DFT results

r2SCAN gives V6Mo [R-3] a resistivity times mean free path along worst axis of 6.06 ×10⁻¹⁶ Ω m².
r2SCAN gives Ca2Pd3PtGa4 intermetallic [P-4m2, no. 115] a states at Fermi level with spin-orbit coupling of 0.50 per eV per atom.